aqueous-phase [Rh(C2H8N2)(H2O)4]3+, octahedral, singlet, ligand bound by 2 amine N; ligand, in any protonation state: ethylenediamine by B3LYP-D4/C-PCM with no outer waters -> bond length from Rh to the ligand's amine N 2.031 Å, shortest bond length from Rh to water 2.054 Å, longest bond length from Rh to water 2.107 Å